At the PBEsol level, HfZrS$_{4}$ (space group P$\bar{4}$m2) (remark: doubtful) shows a directionally averaged hole effective mass (harmonic mean) of 0.347 mₑ.

According to PBEsol, SnS2 (space group Fd-3m) has a directionally averaged hole effective mass (harmonic mean) of 0.800 mₑ.

According to revTPSS, Ru$_{4}$GeSi$_{3}$ (space group R3) (remark: doubtful: the gap is so narrow that the bands may be inverted) has a directionally averaged hole effective mass (harmonic mean) of 1.932 mₑ.

At the SCAN level, wurtzite BP shows a directionally averaged hole effective mass (harmonic mean) of 0.356 mₑ.

According to PW91, a 2D sheet of Mo$_{2}$SeS$_{3}$ has a directionally averaged hole effective mass (harmonic mean) of 0.599 mₑ.

According to PBE+D3(BJ), WMo3S8 (space group Pmm2) (+2% biaxial strain in the (010) plane, other dimensions held) has a directionally averaged hole effective mass (harmonic mean) of 0.631 mₑ, a strain energy per atom of 11.46 meV/atom and an average in-plane stress (σ$_{xx}$ + σ$_{yy}$)/2 (tensile > 0) of 5.359 GPa.

At the PBEsol level, InGaAl2N4 (space group P3m1) (biaxial ε∥ = +1%, (11-20) plane) shows a directionally averaged hole effective mass (harmonic mean) of 0.705 mₑ, a strain energy per atom of 2.464 meV/atom and an average in-plane stress (σ$_{xx}$ + σ$_{yy}$)/2 (tensile > 0) of 3.543 GPa.

At the r²SCAN level, defect chalcopyrite CdGa2Se4 (space group I-4) (+2% biaxial strain in the (110) plane, other dimensions held) shows a directionally averaged hole effective mass (harmonic mean) of 0.406 mₑ, a strain energy per atom of 5.280 meV/atom and an average in-plane stress (σ$_{xx}$ + σ$_{yy}$)/2 (tensile > 0) of 1.717 GPa.